Computed values

crystal	symmetry	experiment	functional	result
YBSe$_{3}$	#14	-	r²SCAN shifted to the HSE06 gap	refractive index at long wavelengths 2.66; electronic permittivity 7.10; refractive index at 589 nm 2.92; birefringence at long wavelengths 0.125; birefringence at 589 nm 0.180; onset of direct absorption at 1 per μm 2.46 eV
RbNaUBr$_{6}$	#163	-	r²SCAN+U shifted to the HSE06 gap	refractive index at long wavelengths 1.68; electronic permittivity 2.84; refractive index at 589 nm 1.72; birefringence at long wavelengths 0.006; birefringence at 589 nm 0.008; Abbe number 26
CsAgPb$_{2}$Cl$_{6}$	#1	-	r²SCAN shifted to the HSE06 gap + SOC	refractive index at long wavelengths 2.00; electronic permittivity 4.00; refractive index at 589 nm 2.10; birefringence at long wavelengths 0.064; birefringence at 589 nm 0.085; Abbe number 11
Cs2ThCl6	P-3m1	-	r²SCAN+rVV10 shifted to the HSE06 gap	refractive index at long wavelengths 1.72; electronic permittivity 2.95; refractive index at 589 nm 1.74; birefringence at long wavelengths 0.017; birefringence at 589 nm 0.018; Abbe number 44
Cs4TlMn3Br12	Im-3m	-	r²SCAN+U+rVV10 shifted to the HSE06 gap	refractive index at long wavelengths 2.27; electronic permittivity 5.17; refractive index at 589 nm 1.57; onset of direct absorption at 1 per μm 1.01 eV; calculated onset above band gap 0.48 eV; onset of direct absorption at 10 per μm 1.35 eV
GaP$_{3}$O$_{9}$	#14	-	r²SCAN shifted to the HSE06 gap	refractive index at long wavelengths 1.51; electronic permittivity 2.29; refractive index at 589 nm 1.52; birefringence at long wavelengths 0.011; birefringence at 589 nm 0.011; Abbe number 82
Y$_{2}$O$_{3}$	#61	Y2O3 (Ia-3): electronic permittivity 3.64; Y2O3 (bixbyite, Ia-3): refractive index 1.91 (at 589 nm)	r²SCAN shifted to the HSE06 gap	refractive index at long wavelengths 1.93; electronic permittivity 3.71; refractive index at 589 nm 1.96; birefringence at long wavelengths 0.025; birefringence at 589 nm 0.027; Abbe number 43
Tl2MoI4Cl2	P-1	-	r²SCAN+U+rVV10 shifted to the HSE06 gap	refractive index at long wavelengths 2.91; electronic permittivity 8.47; refractive index at 589 nm 2.17; birefringence at long wavelengths 1.184; birefringence at 589 nm 1.402; onset of direct absorption at 1 per μm 0.65 eV
Tl$_{2}$RuOF$_{5}$	#107	-	r²SCAN shifted to the HSE06 gap	refractive index at long wavelengths 1.89; electronic permittivity 3.57; refractive index at 589 nm 1.96; birefringence at long wavelengths 0.102; birefringence at 589 nm 0.117; onset of direct absorption at 1 per μm 2.75 eV
TlPb$_{2}$PuBr$_{8}$	#10	-	r²SCAN+rVV10 shifted to the HSE06 gap	refractive index at long wavelengths 1.95; electronic permittivity 3.81; refractive index at 589 nm 2.00; birefringence at long wavelengths 0.045; birefringence at 589 nm 0.045; Abbe number 25
Zn3(BO3)2	C2/c	Zn3(BO3)2 (phase not stated): refractive index 1.72 (at 589 nm, greatest principal value)	r²SCAN shifted to the HSE06 gap	refractive index at long wavelengths 1.69; electronic permittivity 2.86; refractive index at 589 nm 1.71; birefringence at long wavelengths 0.078; birefringence at 589 nm 0.082; Abbe number 57
half-Heusler TiPtGe	F-43m	-	r²SCAN shifted to the HSE06 gap	refractive index at long wavelengths 3.93; electronic permittivity 15.4; refractive index at 589 nm 4.83; onset of direct absorption at 1 per μm 2.57 eV; calculated onset above band gap 0.93 eV; onset of direct absorption at 10 per μm 2.66 eV
BaCa$_{2}$CuF$_{8}$	#2	-	r²SCAN shifted to the HSE06 gap	refractive index at long wavelengths 1.46; electronic permittivity 2.14; refractive index at 589 nm 1.47; birefringence at long wavelengths 0.028; birefringence at 589 nm 0.031; Abbe number 95
Sc$_{2}$Te$_{3}$	#166	-	r²SCAN shifted to the HSE06 gap + SOC	refractive index at long wavelengths 3.18; electronic permittivity 10.1; refractive index at 589 nm 4.16; birefringence at long wavelengths 0.280; birefringence at 589 nm 0.368; onset of direct absorption at 1 per μm 1.61 eV
CsRbBeF4	P21/m	-	r²SCAN shifted to the HSE06 gap	refractive index at long wavelengths 1.43; electronic permittivity 2.03; refractive index at 589 nm 1.43; birefringence at long wavelengths 0.006; birefringence at 589 nm 0.006; Abbe number 100
KNa2HfF8	P2/m	-	r²SCAN shifted to the HSE06 gap	refractive index at long wavelengths 1.43; electronic permittivity 2.05; refractive index at 589 nm 1.45; birefringence at long wavelengths 0.159; birefringence at 589 nm 0.197; Abbe number 28